{"compound": "InGaZnO4 in the amorphous state", "system": "Ga atom (bonded to 4 O; 2.98 Å from the defect) at an O vacancy holding two H (charge +2; as one H on metal and a hydroxyl; the missing O was bonded to 2 Ga and 1 Zn; nearest metals Ga at 1.8 Å, Ga at 1.9 Å, Zn at 2.5 Å, Zn at 3.9 Å and Ga at 3.9 Å)", "method": "HSE06 on r2SCAN geometries", "remark": "such values missed their lab check; a learned potential made the glass", "quadrupole interaction constant C_Q of the ⁷¹Ga nucleus [MHz]": -20.1}
{"compound": "amorphous Ta2O5 with 4.7×10¹⁴ OH/cm²", "system": "reaction [C4H9O3P]H* + MoCl5 → [C4H9O3P]MoCl4* + HCl at a full inhibitor layer of butylphosphonic acid (bound by BuPO3H2 + OH* → PC4H10O3* + H2O; 4.7 per nm²), less one molecule per cell,, supercell area 1.27 nm², p_gas = 10 Pa", "method": "transition-state theory on HSE06-D3(BJ)//r2SCAN+rVV10", "remark": "not checked against measurements; from a constrained structure, not a true saddle; one patch of a glass that a learned potential made; the products lie above the transition state; the reference layer relaxed to a lower form; the slab has a lower form; with estimated vibrations", "kB T² d ln k/dT for the reaction from the adsorbed state at 400 °C [eV]": 0.55, "log10 of the first-order rate constant for reaction of the adsorbed species, in s⁻¹, at 400 °C": 9.1, "log10 of the probability of reaction per gas-surface collision at 400 °C": -0.1}
{"compound": "gas-phase dissociative ionization e⁻ + Ti(NMe2)2(OH) → Ti(NMe2)2 + OH⁺ + 2 e⁻", "method": "PBE0-D3(BJ)//ωB97X-D3(BJ)", "remark": "not checked against measurements", "Eth (thermochemical, 0 K) [eV]": 18.06}
{"compound": "single Mo atom adsorbed on Ir(110)", "method": "RPBE", "remark": "the same calculation in r2SCAN+rVV10 missed its lab check on barriers", "activation energy for adatom hopping along the easiest direction [eV]": 0.786, "Ea for hopping along the second-fastest diffusion direction [eV]": 1.552, "activation energy for adatom exchange with a surface atom [eV]": 0.811}